PtNiCuAl2 [P3m1], (11-20) surface, 8.1 Å film by DFT (PBE) (remark: doubtful: it includes the strain energy of another functional's geometry) => E_surf 1.6 J m-2
GaAlN2 [P4/mmm], (110) surface, 6.2 Å film by PET-MAD-S 1.6 (machine-learned potential) => E_surf 1.3 J m-2
orthorhombic MgYRu(010) slab [Cmcm, #63], 9.1 Å thin film by DFT (PBE) (remark: doubtful: it includes the strain energy of another functional's geometry) => E_surf 1.3 J m-2
hexagonal WTiC2(11-20) slab [P-6m2, #187], 5.4 Å thin film by DFT (r2SCAN) => E_surf 2.4 J m-2
monoclinic MgPb(001) slab [C2/m, #12], 10.7 Å thin film by PET-OMat-S (machine-learned potential) => E_surf 0.3 J m-2
monoclinic CuInSeS(010) slab [Cc, #9], 8.0 Å thin film by DFT (r2SCAN) => E_surf 0.5 J m-2
orthorhombic LiSnSb(100) slab [Cmc21, #36], 4.3 Å thin film by DFT (PBEsol) => E_surf 0.5 J m-2
orthorhombic TiW(100) slab [Cmmm, #65], 11.0 Å thin film by DFT (r2SCAN) (remark: doubtful: it includes the strain energy of another functional's geometry) => E_surf 2.8 J m-2